Calculated properties

TaMo2 in I4/mmm, neutral Ta vacancy, 27-atom cell by r2SCAN meta-GGA -> mean outward displacement of first-shell atoms from the defect site -0.015 Å, largest displacement magnitude among host-lattice atoms 0.020 Å
(112̄0)-oriented BiSnIn surface in P3m1, 3.4 Å thick film by GGA-PBEsol -> work function 4.12 eV
Sc₂YN in R3̄m by SevenNet-0 (machine-learned potential) -> isotropic shear modulus μ (Hill approximation) 26.97 GPa, Hill-averaged Young's modulus 73.16 GPa, c11 150.6 GPa, c12 77.95 GPa, c13 44.63 GPa, c33 135.9 GPa
WRbCl₆ in R3̄m by DFT-LDA (remark: doubtful: a missing or small moment may come from starting with too little spin, or none) -> near-Fermi-level density of states (DOS, window half-width ≈ 0.4 eV) 0.868 states/eV per atom
SiSn in Pmm2 by r2SCAN meta-GGA -> unit-cell edge length a 4.210 Å, cell length b 4.250 Å, unit-cell edge length c 18.12 Å
CuNi₅Ge₂ in Pbam, Al substituting for Ge (Al_{Ge}), substitution level 1/8 by GGA-PBEsol -> ΔE_sub -0.76 eV
ZnCu₂RuY₄ in R3̄m, Cd substituting for Cu (Cd_{Cu}), substitution level 1/8 by HSE06 hybrid DFT -> near-Fermi-level density of states (DOS, window half-width ≈ 0.4 eV) 0.538 states/eV per atom
(010)-oriented GaInAuCa surface in Cmc2₁, 15.8 Å thick film by r2SCAN-L -> near-Fermi-level density of states (DOS, window half-width ≈ 0.2 eV) 0.356 states/eV per atom
Zr₄O in R3̄, Cl substituting for O (Cl_{O}) (site 1 of 2), substitution level 1/6 by r2SCAN meta-GGA -> unit-cell edge length a 5.682 Å, unit-cell edge length c 31.57 Å, average nearest-neighbor distance at the 6-coordinate dopant site 2.466 Å, volume change per atom 2.516 %
(112̄0)-oriented Al₂NiPd₃Zr₂ surface in P3m1, 8.4 Å thick film by GGA-PBEsol -> work function 4.37 eV
IrPtBaGe₂ in I4̄m2, neutral vacant Ge site (Vac_{Ge}), 25 atoms per supercell by r2SCAN meta-GGA -> near-Fermi-level density of states (DOS, window half-width ≈ 0.4 eV) 0.325 states/eV per atom
(001)-oriented NiScP surface in Pnma, 3.5 Å thick film by HSE06 hybrid DFT -> computed band gap Eg 0.00 eV
(110)-oriented Ga₄Co₅Mg surface in P4/mmm, 6.1 Å thick film by GGA-PBEsol -> magnetization M 0.21 μB/atom
AgAl2In3Se8 in P-4 by PET-OMAD-S+D3(BJ) (machine-learned potential) -> V/N 24.8 Å³/atom
(112̄0)-oriented InSc₂S surface in R3m, 8.8 Å thick film by r2SCAN+SOC -> work function 2.91 eV
Al₂GaSc₂N₅ in Imm2 by HSE06 hybrid DFT -> computed largest Eg near the Fermi energy 3.585 eV, computed energy separation between the highest filled and lowest empty states 3.585 eV